Simulation summary

CdGeAsP (Cc), holes by HSE06+SOC → thermopower S with 1e+18 carriers/cm³ at 900 K 613 μV/K, thermopower S with 1e+19 carriers/cm³ at 900 K 420 μV/K, thermopower S with 1e+20 carriers/cm³ at 900 K 245 μV/K, thermopower S with 1e+21 carriers/cm³ at 900 K 114 μV/K
Sr2Ti6O11N2 (Cm), holes by r2SCAN+SOC (remark: The holes are so heavy that they may hop rather than move in bands, which the calculation assumes) → thermopower S with 1e+18 carriers/cm³ at 300 K 702 μV/K, thermopower S with 1e+19 carriers/cm³ at 300 K 503 μV/K, thermopower S with 1e+20 carriers/cm³ at 300 K 305 μV/K, thermopower S with 1e+21 carriers/cm³ at 300 K 106 μV/K
BaAl2Te4 (P4/nbm), T = 300 K by r2SCAN+rVV10 → cubic anharmonic force as a percentage of the harmonic force at classical thermal displacements 19, % of heat-carrying phonon scattering from 4ph processes 10, percentage contribution of tunneling to thermal conductivity 4
Sb2Te2Se (R3m), electrons by HSE06+SOC → thermopower S with 1e+18 carriers/cm³ at 300 K -284 μV/K, thermopower S with 1e+19 carriers/cm³ at 300 K -129 μV/K, thermopower S with 1e+20 carriers/cm³ at 300 K -68 μV/K
Cs3CdCl5 (I4/mcm) by r2SCAN and r2SCAN+rVV10 → maximum polar LO phonon wavenumber 288 1/cm
Nd2SiO4Se (Pbcm) by r2SCAN → one-dimensional rms displacement of Nd atoms at 0 K 0.033 Å, one-dimensional rms displacement of Si atoms at 0 K 0.040 Å, one-dimensional rms displacement of O atoms at 0 K 0.054 Å, one-dimensional rms displacement of Se atoms at 0 K 0.044 Å
BaAgAuGeSe4 (C2), holes by HSE06+SOC → thermopower S with 1e+18 carriers/cm³ at 900 K 469 μV/K, thermopower S with 1e+19 carriers/cm³ at 900 K 317 μV/K, thermopower S with 1e+20 carriers/cm³ at 900 K 139 μV/K
BeAlB (F-43m), holes by r2SCAN+SOC (remark: The undoped crystal's own electrons and holes change the coefficient by 10 μV/K or more up to 10²⁰ per cm³ at 300 K, up to 10²⁰ at 600 K and up to 10²⁰ at 900 K, and the second set's often at heavier doping and lower temperature too. Those values hang on the gap, and on giving electrons and holes the same relaxation time. r2SCAN can close a real gap. HSE06 gives these bands a gap of 0.24 eV) → thermopower S with 1e+18 carriers/cm³ at 600 K 22 μV/K, thermopower S with 1e+19 carriers/cm³ at 600 K 36 μV/K, thermopower S with 1e+20 carriers/cm³ at 600 K 123 μV/K, thermopower S with 1e+21 carriers/cm³ at 600 K 66 μV/K
matlockite-type SrClF (P4/nmm), holes by r2SCAN+SOC (remark: The holes are so heavy that they may hop rather than move in bands, which the calculation assumes) → thermopower S with 1e+18 carriers/cm³ at 600 K 843 μV/K, thermopower S with 1e+19 carriers/cm³ at 600 K 644 μV/K, thermopower S with 1e+20 carriers/cm³ at 600 K 447 μV/K, thermopower S with 1e+21 carriers/cm³ at 600 K 256 μV/K
Ba3SrSn2 (Ibam) by r2SCAN → Ba rms displacement from equilibrium along a, ⟨u_a²⟩^(1/2), at 298 K 0.174 Å, rms displacement u_rms of Ba along [010] at T = 298 K 0.133 Å, √⟨u_c²⟩ of Ba at 298 K 0.171 Å, Sr rms displacement from equilibrium along a, ⟨u_a²⟩^(1/2), at 298 K 0.125 Å, rms displacement u_rms of Sr along [010] at T = 298 K 0.136 Å, √⟨u_c²⟩ of Sr at 298 K 0.118 Å
Mg2MnCr3S8 (R-3m) by r2SCAN → √⟨u_c²⟩ of Mg at 298 K 0.096 Å, rms vibrational amplitude of magnesium in a direction perpendicular to c at 298 K 0.097 Å, √⟨u_c²⟩ of Mn at 298 K 0.083 Å, rms vibrational amplitude of manganese in a direction perpendicular to c at 298 K 0.092 Å, √⟨u_c²⟩ of Cr at 298 K 0.083 Å, rms vibrational amplitude of chromium in a direction perpendicular to c at 298 K 0.083 Å
Ti3AuC (Pm-3m) by r2SCAN → electron-phonon coupling strength 0.20, percentage of the electron-phonon coupling constant λ from the three lowest branches 18 %, superconducting transition temperature 0.00 K, Tc (anisotropic) 0.00 K, phonon-enhanced Sommerfeld coefficient 5.1 mJ/(K² mol of formula units), total density of states at EF (spin up + spin down) 0.36 per eV per atom
Cu2InAlSe4 (I-42m), T = 300 K by r2SCAN → frequency ω at which the normalized cumulative κL of 100 nm grains reaches 50% 43 1/cm, frequency ω at which the normalized cumulative κL of 100 nm grains reaches 90% 84 1/cm
CuFeCr4Se4S4 (F-43m), at 300 K by r2SCAN → 50% thermal conductivity accumulation frequency 48 1/cm, 90% thermal conductivity accumulation frequency 88 1/cm
SrNi2P2 (I4/mmm) by r2SCAN → vibrational contribution to the free energy at 50 K 37 meV atom⁻¹, vibrational contribution to the free energy at 100 K 33 meV atom⁻¹, vibrational contribution to the free energy at 200 K 16 meV atom⁻¹, vibrational contribution to the free energy at 298 K -11 meV atom⁻¹, vibrational contribution to the free energy at 600 K -135 meV atom⁻¹, vibrational contribution to the free energy at 1000 K -360 meV atom⁻¹
double perovskite Ba2LuSbO6 by r2SCAN → ω_max 757 1/cm, ⟨ωph⟩ 294 1/cm, TD derived from the average phonon frequency 564 K, max. phononic bandgap width 110 1/cm, zero-point vibrational energy 54.7 meV atom⁻¹, specific heat at constant volume at 298 K 0.306 kJ/(kg K)